Crystal & Symmetry & System & Method & Remark & Result \\
\hline
VGaO$_{3}$ & R3c & using the AlGaO$_{3}$ cell parameters & HSE & - & theoretical electronic band gap 2.68 eV \\
Hf$_{3}$ZrNi$_{4}$Ga$_{2}$Sb$_{2}$ & C2 & [001] axis strained by +2.4%, remaining dimensions unchanged & SevenNet-0 (machine-learned potential) & - & strain-induced change in total energy 5.981 meV/atom; uniaxial stress σ (positive in tension) 4.203 GPa \\
NiPtAl12 & P-1 & - & r²SCAN+rVV10 & - & cell volume per atom 15.0 Å^3/atom \\
Sr$_{2}$Ge$_{3}$Se$_{8}$ & C2/m & at p = 1 GPa & GGA-PBEsol & - & cell volume per atom 25.7 Å^3/atom \\
CdSc$_{2}$Zr & P4/mmm & (001) biaxial strain, ε = +0.75% & r²SCAN & - & cell volume per atom 23.0 Å^3/atom \\
K2FeSe2 & Ibam & - & HISS & doubtful: it relaxed to a cell whose proportions differ from the given one's by over 8% & theoretical electronic band gap 2.13 eV \\
CuFe$_{2}$IO$_{6}$ & R3 & using the CuNi$_{2}$IO$_{6}$ cell parameters & r²SCAN & - & net spin moment 1.00 μB per atom \\
Ni7Si & Fm-3m & - & GGA-PBEsol & - & formation energy from the elements -0.24 eV atom⁻¹ \\